Calculated properties

Formula & Space group & Case & Theory & DOS near EF (about ±0.2 eV) [states/eV per atom] \\
\hline
rhombohedral GeSc₂Se₂Te₂ & R3m, No. 160 & at 1 GPa & DFT-LDA & 0.807 \\